Computed values

Q: What does B3LYP give for LiPa3O8 (space group I4/mmm)?
A: The calculated least direct gap is 4.45 eV, the density is 8.95 g/cm³ and the energy above competing phases is 17 meV/atom.

Task: estimate the r2SCAN+rVV10 result for ZnBe2Te3 (space group #9).
Answer: bulk modulus 58 GPa

Q: What does r2SCAN+rVV10 give for the (001) surface plane of Mg4Sn11Te16 (space group #123)?
A: The surface energy is 0.35 J/m².

Task: estimate the DFT (r2SCAN) result for Ba2CuWO6 (space group #139).
Answer: density 7.61 g/cm³, energy above competing phases 12 meV/atom and cohesive energy 5.80 eV/atom

Q: What does r2SCAN+rVV10 give for Tl2Nb4O11 (space group C2/c)?
A: The volume is 13.7 Å³ per atom.

Task: estimate the G0W0@r2SCAN (with r2SCAN's spin-orbit coupling added) result for antiperovskite Na3OI.
Answer: calculated least direct gap by G0W0 with spin-orbit coupling 4.26 eV and calculated excess of the least direct gap over the band gap by G0W0 with spin-orbit coupling 0.00 eV

Task: estimate the DFT (r2SCAN) result for Hf3CN2 (space group #71).
Answer: density 13.38 g/cm³, energy above competing phases 2 meV/atom, cohesive energy 7.73 eV/atom and states at Fermi level 0.25 per eV per atom

Q: What does an optimally tuned hybrid (PBE-based, with a spin-orbit correction) give for inverse spinel MgIn2S4 (space group #74)?
A: The calculated excess of the least direct gap over the band gap, by the optimally tuned hybrid is 0.00 eV.

Task: estimate the a constant relaxation time in r2SCAN with spin-orbit coupling result for OsAs2Se (space group #1) (temperature: 300, doping: 20).
Answer: Seebeck coefficient with 10²⁰ electrons per cm³ at 300 K from the bands alone -58 μV/K and Seebeck coefficient with 10²⁰ holes per cm³ at 300 K from the bands alone 73 μV/K

Task: estimate the DFT (r2SCAN) result for the neutral point defect V_O in Pr2ScGaO6 (space group #14) (in the oxygen-rich limit).
Answer: formation energy 6.14 eV

Q: What does DFT (r2SCAN) give for the (10-12) surface plane of Hf5Si3 (space group #193)?
A: The work function is 3.96 eV.

Q: What does DFT (r2SCAN) give for the (010) surface of NaTi2Nb2N5 (space group C2/m)?
A: The work function is 2.37 eV.

Q: What does r2SCAN+U give for K2Ni2Si2O7 (space group #193)?
A: The volume is 11.2 Å³ per atom.

Q: What does DFT (r2SCAN) give for RbCuPdSe5 (space group P21/m)?
A: The bulk modulus is 26 GPa.

Task: estimate the an estimate of Ce³⁺'s light (r2SCAN+U ΔSCF and a learned potential's force constants, scaled to measurement) result for Sr2Si5N8 (space group #31).
Answer: estimated energy of Ce³⁺'s 5d-4f emission 2.45 eV

Q: What does DFT (r2SCAN) give for Y3Ru (space group Pnma)?
A: The density is 5.69 g/cm³, the energy above competing phases is -11 meV/atom, the cohesive energy is 4.96 eV/atom and the states at Fermi level is 0.65 per eV per atom.

Task: estimate the DFT (PBEsol) result for CsCl-type RuSi (space group #221).
Answer: shear modulus 119 GPa and Young's modulus 312 GPa

Task: estimate the DFT (r2SCAN) result for Sc2Nb2AlC2Cl (space group #194) (face: (0 0 1)).
Answer: mean surface energy of the equilibrium shape 0.86 J/m², share of the equilibrium shape on its main form of face 67 %, flatness of the equilibrium shape 3.75, elongation of the equilibrium shape 1, sphericity of the equilibrium shape 0.68 and formation energy of a 5 nm particle -0.835 eV per atom

Q: What does DFT (LDA) give for Y23Ir20 (space group #164)?
A: The shear modulus is 52 GPa and the Young's modulus is 137 GPa.

Task: estimate the r2SCAN+rVV10 result for CsLiHfSe3 (space group Cmcm).
Answer: bulk modulus 36 GPa

Q: What does DFT (PBEsol) give for Hf2ZrPbB5 (space group P-6m2)?
A: The bulk modulus is 139 GPa.

Q: What does r2SCAN+rVV10 give for Y2Th4SnSe12 (space group #162)?
A: The formation energy is -1.79 eV per atom.

Task: estimate the hybrid DFT (HSE06) result for NaBaB3O6 (space group #20).
Answer: calculated least direct gap 6.38 eV

Task: estimate the DFT (r2SCAN) result for the (151) surface plane of Mn3Ga2Al (space group #65).
Answer: surface energy 1.45 J/m²